First-principles data

With DFT-PBEsol, we obtain for monoclinic Cd4Zn6TeS3Se6 [Pm] an avg. distance from S to its 4 NNs of 2.453 Å and an avg. distance from Te to its 4 NNs of 2.646 Å. With hybrid DFT (HSE06), we obtain for Li2Al2SeS3 [C2] an avg. distance from S to its 4 NNs of 2.354 Å and an avg. distance from Se to its 4 NNs of 2.457 Å. Calculations on monoclinic Cu2In2Te3S [C2] with hybrid DFT (HSE06) yield an avg. distance from S to its 4 NNs of 2.426 Å and an avg. distance from Te to its 4 NNs of 2.709 Å. Calculations on Cu2ZnGa2Se3S2 [Cm] with DFT (r2SCAN) yield an avg. distance from S to its 4 NNs of 2.287 Å and an avg. distance from Se to its 4 NNs of 2.442 Å. Calculations on triclinic Pt10SeS7 [P1] with DFT (r2SCAN) yield an avg. distance from S to its 4 NNs of 2.404 Å. With DFT (r2SCAN), we obtain for orthorhombic Cu4Bi4Hf2O8Se3S [Amm2] an avg. distance from S to its 4 NNs of 2.372 Å. With DFT (r2SCAN), we obtain for Cu2HgSnSe2S2 [Fmm2] an avg. distance from S to its 4 NNs of 2.417 Å. Calculations on monoclinic Ag2Al2Se3S [C2] with hybrid DFT (HSE06) yield an avg. distance from S to its 4 NNs of 2.420 Å and an avg. distance from Se to its 4 NNs of 2.534 Å. Calculations on orthorhombic Be4SO3 [Imma] with hybrid DFT (HSE06) yield an avg. distance from S to its 4 NNs of 1.986 Å. Calculations on Li2CdSiSe2STe [Cm] with DFT-PBEsol yield an avg. distance from S to its 4 NNs of 2.374 Å. With DFT (r2SCAN), we obtain for monoclinic Cu2ZnIn2S5 [Cm] an avg. distance from S to its 4 NNs of 2.389 Å.